crystal  system  theory  remark  energy of the Cl_Mo–V_Mo pair relative to the most stable Cl state there [eV]
Cl diffusion along the coincidence interface of Mo(110) with bcc Ta(110)  matched at 9:8 surface cells, rotated by 19.5°, Ta strained by 1.1% and 1.1%  PBEsol  the same calculation in r2SCAN missed its lab check; an idealized interface; metastable, as the host can rebuild around the defect; an atom of the conductor has entered the other material  0.94